Simulation summary

Ga vacancy with added 2 H near the interface of amorphous SiO2 on amorphous InGaZnO4 (model 2), distance from interface 1 into the amorphous InGaZnO4: 2.4 Å by HSE (remark: one site in one model; a metastable level; includes a wider rearrangement of the stack; this method missed its lab check) → 0/-1 trap level above the valence band edge of amorphous InGaZnO4 0.70 eV
substitutional N on an O site with added F near the amorphous Al2O3/amorphous InGaZnO4 interface, distance from interface 1 into the amorphous InGaZnO4: 6.5 Å by r²SCAN (remark: one site in one model; one charge is only metastable; the glass itself may hold the carrier; includes a wider rearrangement of the stack; the same calculation in HSE06 missed its lab check) → 0/-1 trap level above the valence band edge of amorphous InGaZnO4 1.74 eV
V_O near the a-HfO2/a-InGaZnO4 interface, d = 1.4 Å from interface 1 into a-InGaZnO4, first shell 1 Ga / 2 Zn by r²SCAN (remark: one site in one model; a metastable level in HSE06; the glass itself may hold the carrier; includes a wider rearrangement of the stack; the carrier is trapped on other atoms nearby; not converged with the cell's size; the same calculation in HSE06 missed its lab check) → +1/0 trap level above the valence band edge of amorphous InGaZnO4 0.54 eV